Q: What does rigid-ion Morse (force field) give for Li2MgZrO4 (I-4m2) (remark: without LO-TO splitting)?
A: The ω_max(Γ) is 825 1/cm.

Q: What does DFT-PBEsol give for LiNbSe3 (C2/m)?
A: The cell volume per atom is 21.2 A^3/atom.

Q: What does PET-OMat-S (machine-learned potential) give for CoRu3AgCd3 (P4mm)?
A: The compression modulus is 103 GPa.

Task: estimate the r2SCAN+D3(BJ)-ATM result for HfZr4O10 (R-3m) (at 10 GPa).
Answer: CBM effective mass 0.88 mₑ

Task: estimate the DFT-PBE result for Mn2SeTe (P-6m2) (+0.5% biaxial strain in the (11-20) plane).
Answer: highest spin moment of any atom 3.897 Bohr magnetons, energy difference ΔE with respect to the unstrained lattice 0.122 meV atom⁻¹ and average of the two in-plane principal stresses (tension taken as positive) 0.476 GPa

Task: estimate the HSE03 result for In3GaTe2Se2 (P3m1) (-0.5% uniaxial strain along [1-100]).
Answer: calculated energy band gap 0.70 eV

Q: What does DFT-PBEsol give for CeCrAsS (P4/nmm)?
A: The cell volume per atom is 19.1 A^3/atom.

Q: What does PBE+D3(BJ) give for SnSSe (P-3m1) (-2.4% biaxial strain in the (0001) plane)?
A: The out-of-plane strain normal to (0001) is 2.205 %.